| Compound | Space group | Case | Functional | Calculated band gap Eg [eV] | measured |
|---|---|---|---|---|---|
| Rh2ZnGe(110) surface | P4/mmm, No. 123 | film 6.4 angstroms in thickness | DFT-LDA | 0.0 | - |
| Ta10W | C2/m | (001) surface, 12.3 Å film | HSE03 | 0.0 | - |
| HfPtPd2(100) surface | I4/mmm, No. 139 | film 5.9 angstroms in thickness | HSE12s | 0.0 | - |
| PtPd3(11-20) surface | P-6m2, No. 187 | film 6.8 angstroms in thickness | GGA-PBEsol | 0.0 | - |
| Cs2PbF2Cl2 | I4/mmm | (100) surface, 12.2 Å film | HSE | 4.6 | - |
| Ga6Se5S | Cm | - | HISS | 2.3 | - |
| Hf3AuCu2Zn3(10-10) surface | P-62m, No. 189 | film 6.0 angstroms in thickness | optB88-vdW | 0.0 | - |
| Sc3Au2Cu(101) surface | P4/mmm, No. 123 | film 12.6 angstroms in thickness | MVS | 0.0 | - |
| OsGa2 | Fddd, No. 70 | - | HISS | 1.5 | - |
| UAs | Fm-3m | (001) surface, 11.4 Å film | GGA-PBEsol | 0.0 | bulk UAs (Fm-3m): band gap = 0 eV (a metal, no gap) |
| W6Ag | - | (110) film, about 8 Å thick ({521} on the underlying cubic axes), with Re for the outermost W | GGA-PBEsol | 0.0 | - |
| Ag2GeSSe2 | Cmc21 | - | GGA-PBEsol | 0.0 | - |